[r²SCAN on HSE06 geometries] alpha-Al2O3 [R-3c], Os on Al's site, charge -2, spin 1/2, about C1 symmetry, nucleus: O with 4 Al at 1.84 to 2.01 Å, 3.2 Å from the atom with the most spin (remark: this charge is never the stable one; in a test radical the isotropic part was over 25% off the all-electron value): isotropic part of the ¹⁷O hyperfine tensor = -9.35 MHz, ¹⁷O dipolar hyperfine coupling T (A∥ = a_iso + 2T) = -0.87 MHz
[harmonic transition-state theory on optB88-vdW//rev-vdW-DF2] reaction MoI* → Mo* + I* on Mo/Si-terminated tetragonal MoSi2(110) (remark: the same calculation in rev-vdW-DF2 missed its lab check on barriers): base-10 logarithm of the forward reaction rate constant in s⁻¹ at 200 °C = 5.4, base-10 logarithm of the forward reaction rate constant in s⁻¹ at 300 °C = 6.7, base-10 logarithm of the forward reaction rate constant in s⁻¹ at 400 °C = 7.6, log10 of the reverse rate coefficient in s⁻¹ per surface site at 300 °C, for unit coverages of the reacting species = 11.4
[DFT-HSE06] fluorite CaF2, interstitial vanadium atom, in the lowest-energy configuration along its migration path (remark: depends on the cell's size; not checked against measurements): charge-state +2 relaxation volume, Fermi level pinned to the valence band edge = 22.2 Å³, relaxation volume for q = +2, EF at the CBM = 46.5 Å³
[r²SCAN+rVV10] amorphous Si3N4 functionalized with NH2 (4.3/nm²) and NH (4.3/nm²), etch step (*N)SiF3 + HF(g) → *NH + SiF4(g) (HF breaking the last Si-N back bond; once the site has reacted with 2 HF), scission of the 1.67 Å bond at the Si with starting bonds Si-F 1.58, 1.58, 1.58 Å and Si-N 1.67 Å, in-plane cell area 1.16 nm² (remark: its edge-sharing tetrahedra may be unusually reactive; one patch of a glass that a learned potential made; one site of one small amorphous model; the surface is metastable, as it has a lower form): vibrational zero-point energy of the separated products relative to that of the separated reactants = 0.08 eV